At the HSE06 with r2SCAN's spin-orbit shift level, a bilayer with W0.5Mo0.5S2 on top of MoSTe shows a computed band gap of MoSTe of 1.49 eV and a computed band gap of W0.5Mo0.5S2 of 2.05 eV.